Q: What does r2SCAN+rVV10 give for the reaction O-W(NtBu)2(NMe2)* + N2H4 → O-W(NtBu)2(NHNH2)* + HNMe2 (co-reactant's ligand exchange; following O-H* + W(NtBu)2(NMe2)2 → O-W(NtBu)2(NMe2)* + HNMe2; the grafted W is bonded to one O of the surface) on α-cristobalite SiO$_{2}$(101) surface with 4.9 single silanol groups/nm² (in-plane supercell area of 1.63 nm²) (remark: this method missed its lab check on barriers; a higher saddle may lie on the way; a lower path may exist)?
A: The activation energy E$_{a}$ measured from the adsorbed state is 1.15 eV, the transition-state energy relative to the separated reactants is 0.31 eV and the backward activation energy from the adsorbed product complex is 0.93 eV.